First-principles data

Crystal  Symmetry  Case  measured  Theory  Remark  Result
ordered CGe0.5Si0.5  C2/m  pressure: 3 GPa  -  DFT-PBE  -  density of states within about 0.2 eV of the Fermi energy 0.155 states/eV per atom
ordered W0.5Mo0.5S2  -  two-dimensional crystal  -  HSE06@PBE  -  EA 3.6 eV
HfO8Si2Ti  Pmmm  biaxially strained by -3% in the (010) plane  -  DFT (r2SCAN)  -  electron effective mass 0.77 m_0
ordered Ta0.2Nb0.8N  P-6m2  biaxially strained by +1.5% in the (0001) plane  -  DFT-PBE  -  density of states within about 0.2 eV of the Fermi energy 0.110 states/eV per atom
AlB2P2Sb  P3m1  at the lattice parameters of AlB2P2As  -  DFT-PBE  -  C44 55.98 GPa; ν (Hill average) 0.302; longitudinal sound speed in the polycrystalline material 7.501 km s⁻¹; polycrystalline shear wave velocity 3.996 km s⁻¹; elastic Debye temperature θD 534.4 K
Mo2N6NbZr3  Cm  -  -  DFT-PBEsol  -  average volume per atom 11 Å^3/atom
ClRb  Fm-3m  at the lattice parameters of KCl  unstrained ClRb (rocksalt, Fm-3m): band gap = 8.2 eV (80 K, direct, Γ15(3/2)-Γ1 interband threshold, optical absorption)  HSE06@PBE  -  calculated direct gap Eg,dir 6.819 eV
GeIr2Pt2Si  P3m1  -  -  WC  doubtful: it includes the strain energy of another functional's geometry  enthalpy of formation -0.3 eV/atom